First-principles data

compound & system & functional & remark & result \\
\hline
amorphous indium gallium zinc oxide with an atomic ratio of In:Ga:Zn = 2:1:3 & O atom (bonded to 2 In and 2 Zn; 3.00 Å from the defect) at an O vacancy holding one H (charge -1; as H on metal; the missing O was bonded to 1 In, 1 Ga and 1 Zn; nearest metals Zn at 1.7 Å, Ga at 1.7 Å, In at 2.3 Å, In at 2.8 Å and Zn at 3.2 Å) & LAK on r2SCAN geometries & such values missed their lab check; a learned potential made the glass; it may ionize in a larger cell; metals trap two of the electrons, and in HSE06 such forms are almost never as stable as charge +1 & nuclear quadrupole coupling constant C_Q of ¹⁷O -2.87 MHz \\
Al1 N1 & complex formed by substitutional Y on the Al site and substitutional Ge on the Al site (Y$_{\mathrm{Al}}$–Ge$_{\mathrm{Al}}$), charge 0, spin 1/2, about C1 symmetry, nucleus: Al with 4 N at 1.87 to 1.89 Å, 3.17 Å from the atom with the most spin & hybrid DFT (HSE06) & this charge is never the stable one; the isotropic part lacks core polarization & ²⁷Al Fermi contact coupling A$_{iso}$ 29.0 MHz; ²⁷Al dipolar hyperfine coupling b (A$_∥$ = a$_{iso}$ + 2b) 2.24 MHz \\
cubic Y$_2$O$_3$ & Pd interstitial migration, path: the lowest for long-range travel, charge 0 & hybrid DFT (HSE06) & a rival form or path lies close; not checked against measurements & lowest principal component of the activation elastic dipole tensor, transition state minus the orientation average of the ground state (positive if the crystal expands) -7.4 eV; intermediate principal component of the activation elastic dipole, saddle point minus orientation-averaged ground state (positive if it expands the crystal) -2.5 eV; ΔP$_{max}$, largest principal elastic dipole of the transition state after subtracting the orientation-averaged ground-state dipole (positive for dilatation of the crystal) -0.8 eV \\
OOH on EtCp-precovered Ru(0001) (1.9 EtCp/nm²) & simulation cell of 1.59 nm² in the surface plane & optB88-vdW//rev-vdW-DF2 & the same calculation in rev-vdW-DF2 missed its lab check on clean surfaces; an adsorbed state may be short-lived; a bond is so stretched that an adsorbate may be little more than its pieces; includes a transfer of charge that depends on the cell, and is probably overstated; the clean surface's cell may differ in width & adsorption energy difference from the bare surface (positive if weaker) 0.01 eV \\